First-principles data

Pb2ZnSnTe4 [P2/m] by PBEsol -> density of electronic states g(E) within roughly 0.2 eV on either side of the Fermi level 0.169 states/eV per atom
Fe3Al3Si [R-3m, rhombohedral] by PBEsol+SOC -> density of electronic states g(E) within roughly 0.2 eV on either side of the Fermi level 0.786 states/eV per atom
iron carbide (Fe3C) [R-3c, rhombohedral], parallel (FM) spin order by PBEsol+SOC -> density of electronic states g(E) within roughly 0.2 eV on either side of the Fermi level 0.844 states/eV per atom, largest on-site spin moment 1.777 μ_B, magnitude of the largest atomic orbital magnetic moment 0.046 μ_B
Ti3Si5Ge [C2, monoclinic], uniaxial ε_[100] = -2.25%, ε⊥ = 0 by HSE06 -> density of electronic states g(E) within roughly 0.2 eV on either side of the Fermi level 0.318 states/eV per atom, elastic strain energy 8.006 meV per atom, σ (uniaxial, tension positive) -8.220 GPa